Calculated properties

crystal	symmetry	functional	result
Zr2TaAuN	P4/mmm	MACE-MPA-0 (machine-learned potential)	Hill shear modulus 70.83 GPa; aggregate Young's modulus Y (VRH) 188.1 GPa; c11 283.5 GPa; c12 98.06 GPa; c13 133.6 GPa; c33 363.8 GPa
ordered ZnS0.4Te0.6	R3m	Stillinger-Weber (force field)	Hill shear modulus 34.05 GPa; aggregate Young's modulus Y (VRH) 90.53 GPa; c11 160.6 GPa; c12 78.58 GPa; c13 54.59 GPa; c33 116.8 GPa
SnGeSi3	R3m	PET-OMat-S (machine-learned potential)	Hill shear modulus 42.41 GPa; aggregate Young's modulus Y (VRH) 104.5 GPa; c11 124.4 GPa; c12 36.11 GPa; c13 31.02 GPa; c33 141.2 GPa
WSi5C6	C222	PET-OMat-S (machine-learned potential)	Hill shear modulus 121.3 GPa; aggregate Young's modulus Y (VRH) 302.5 GPa; Poisson's ratio from the Hill-averaged bulk and shear moduli 0.247; longitudinal sound velocity vl (polycrystalline) 8.515 km s⁻¹; polycrystalline transverse sound velocity 4.933 km s⁻¹; elastic-constant Debye temperature TD 732.8 K
CsRbMg2Cl6	Fm-3m	DFT (LDA)	Hill shear modulus 24.32 GPa; aggregate Young's modulus Y (VRH) 60.93 GPa; maximum phonon frequency at Γ (simulation cell) 297.9 cm^-1; ΔH_mix relative to RbMgCl3 (Pm-3m) and CsMgCl3 (Pm-3m) 1.052 meV per atom; Poisson's ratio from the Hill-averaged bulk and shear moduli 0.253; longitudinal sound velocity vl (polycrystalline) 4.682 km s⁻¹
Na5InO4	C2/m	hybrid DFT (HSE06)	Hill shear modulus 26.21 GPa; aggregate Young's modulus Y (VRH) 67.69 GPa; maximum phonon frequency at Γ (simulation cell) 535.7 cm^-1; Poisson's ratio from the Hill-averaged bulk and shear moduli 0.291; longitudinal sound velocity vl (polycrystalline) 5.315 km s⁻¹; polycrystalline transverse sound velocity 2.885 km s⁻¹
RuPt2Al4	R-3m	PET-OMAD-S (machine-learned potential)	Hill shear modulus 87.79 GPa; aggregate Young's modulus Y (VRH) 223.1 GPa; c11 287.4 GPa; c12 106.2 GPa; c13 97.31 GPa; c33 281.7 GPa
Cu2ZrP2	P-3m1	PET-OMAD-S (machine-learned potential)	Hill shear modulus 45.23 GPa; aggregate Young's modulus Y (VRH) 121.6 GPa; c11 224.8 GPa; c12 88.68 GPa; c13 82.26 GPa; c33 218.6 GPa